Calculated properties

oxygen vacancy (V_O) close to the interface between amorphous HfO2 and amorphous SiO2, d_int = 2.0 Å (in a-HfO2, from interface #1) | HSE (remark: one site in one model; the glass itself may hold the carrier; this method missed its lab check) | Fermi level above the amorphous HfO2 VBM at which charge states 0 and -1 have equal formation energy: 4.68 eV | Fermi level above the amorphous HfO2 VBM at which charge states -1 and -2 have equal formation energy: 4.80 eV